- a-InGaZnO4 (low density, 5.24 g/cc), O atom (bonded to 1 In, 1 Ga and 2 Zn; 2.79 Å from the defect) at an O vacancy holding one H (charge +1; as H on metal; the missing O was bonded to 1 In, 1 Ga and 1 Zn; nearest metals Zn at 1.9 Å, In at 2.2 Å, Zn at 2.7 Å, Ga at 2.9 Å and In at 3.2 Å): DFT-r2SCAN (remark: not checked against measurements; a learned potential made the glass; without the cell's charged background, about 0.2 eV higher per unit of positive charge; with the core hole its sign may differ) O 1s BE shift (initial state only) vs. mean O BE of the defect-free film 0.60 eV, change in the atom's initial-state O 1s binding energy on introducing the defect 0.10 eV
- HfBr4 on the bare copper (111) surface, non-dissociative adsorption, θ = 1.14 nm⁻²: r²SCAN+rVV10 Q_Bader(adsorbate), net -0.26 e, change in surface work function due to the adsorbate -0.14 eV
- the reaction RuO4* → RuO3* + O* on Ru(0001) precovered with 5.9 O per nm², 1.02 nm² cell: optB88-vdW//rev-vdW-DF2 (remark: the same calculation in rev-vdW-DF2 missed its lab check on clean surfaces' barriers; no saddle was found on the path) apparent barrier along the proposed path, referenced to the gas-phase reactant -3.42 eV
- reaction Al(C2H5)(acac)* → Al(C2H5)* + acac* on Al-terminated RuAl(100), acac: acetylacetonate: r²SCAN+rVV10//rev-vdW-DF2 (remark: the same calculation in rev-vdW-DF2 missed its lab check; only an estimate, as no saddle converged) reaction barrier measured from the adsorbed reactant 2.66 eV
- Ta (tantalum) in Im-3m, cubic, isolated 1.81 nm thick (111) slab, 19-atomic-layer-thick film: PBEsol + non-self-consistent spin-orbit coupling on rescaled r²SCAN geometries (remark: functionals differ widely on its moments) density of states at the Fermi level 1.47 states/(eV atom)
- dissociative electron attachment to gas-phase SiH4 yielding H⁻ and SiH3: ωB97M-V//ωB97X-D3(BJ) (remark: not checked against measurements) 0 K thermochemical limit for the reaction 3.16 eV
- bare Mo(110), reaction [C4H9S]* + InMe3 → Me* + [C4H9S]InMe2* (InMe3 = trimethylindium) at a full inhibitor layer of butanethiol (bound by BuSH → C4H9S* + ½ H2; 5.9 per nm²), less one molecule per cell,, 1.54 nm² cell: r²SCAN+rVV10 (remark: not checked against measurements; other bonds change too; the separated products may be too high) reaction energy from the separated reactants to the separated products 1.74 eV
- non-crystalline In–Ga–Zn oxide with [In]:[Ga]:[Zn] = 2:3:1, O atom (bonded to 1 In, 1 Ga and 1 Zn; 2.90 Å from the defect) at an O vacancy holding one H (charge -1; as H on metal; the missing O was bonded to 1 In and 2 Ga; nearest metals Ga at 1.8 Å, Ga at 1.8 Å, In at 2.1 Å, Ga at 3.6 Å and Ga at 3.6 Å): LAK on r²SCAN geometries (remark: such values missed their lab check; a learned potential made the glass; it may ionize in a larger cell; metals trap two of the electrons, and in HSE06 such forms are almost never as stable as charge +1) nuclear quadrupole coupling constant C_Q of ¹⁷O 3.53 MHz